Calculated properties

TeO<sub>2</sub>Br<sub>2</sub> (P4/mmm) was studied in r²SCAN, where its energy of formation equals -0.54 eV per atom.
PdAg<sub>2</sub>Cu<sub>3</sub>Sn<sub>6</sub> (P3m1) was studied in PBEsol, where its density of states within about 0.4 eV of the Fermi level equals 0.357 states/eV per atom.